DFT results

PW91 predicts that cubic STO (#221) (at 1.5 GPa) (remark: doubtful) has a reciprocal of the direction-averaged inverse hole effective mass of 1.115 m_e. r2SCAN+rVV10 gives ordered W0.25Mo0.75O2 (#187) (+2% uniaxial strain along [1-100]) a reciprocal of the direction-averaged inverse hole effective mass of 0.549 m_e. WC gives a freestanding sheet of S3SbSc a reciprocal of the direction-averaged inverse hole effective mass of 0.463 m_e. PW91 gives AlB2P3 (P3m1) (-1% uniaxial strain along [0001]) a reciprocal of the direction-averaged inverse hole effective mass of 0.366 m_e. r2SCAN predicts that KLaO6Zr2 (#25) (remark: doubtful) has a reciprocal of the direction-averaged inverse hole effective mass of 2.087 m_e. LAK predicts that Bi3Ge4InTe10 (#6) (remark: doubtful: the gap is so narrow that the bands may be inverted) has a reciprocal of the direction-averaged inverse hole effective mass of 0.174 m_e. GLLB-SC predicts that HfZr2O6 (C2) (+2.4% uniaxial strain along [100]) (remark: doubtful) has a reciprocal of the direction-averaged inverse hole effective mass of 3.000 m_e. r2SCAN predicts that ordered GaP0.375As0.625 (#3) (-1.5% uniaxial strain along [100]) has a reciprocal of the direction-averaged inverse hole effective mass of 0.174 m_e, a strain energy per atom of 2.133 meV/atom and a uniaxial stress (tension positive) of -2.029 GPa.